Task: estimate the SevenNet-0 (machine-learned potential) result for Fe3Co7 [Amm2] (+1% biaxial strain in the (001) plane).
Answer: cell volume per atom 11 Å3/atom